DFT results

compound, symmetry, functional, volume [Å3/atom]
PtCu5, C2/m, r2SCAN, 12.2
VW2MnB4, Pmm2, r2SCAN, 9.6
La4SnSe3, I4/mmm, r2SCAN+rVV10, 30.0
InRh5Ca2Si2, P4/mbm, r2SCAN, 16.5
CdMg3Sr2, R-3m, r2SCAN, 30.1
Al5Rh2Ba, Immm, r2SCAN, 19.9
Cd2Sb3Br, C2/c, r2SCAN+rVV10, 32.1
AgPd6Sb, P4/mmm, r2SCAN, 15.8
RhCdAgCl6, P-31c, r2SCAN, 23.1
NiCo5Se12, C2/m, r2SCAN+rVV10, 18.2
Al4BaO7, Pnma, r2SCAN, 13.6
Ir2VTa, P4/mmm, r2SCAN, 14.8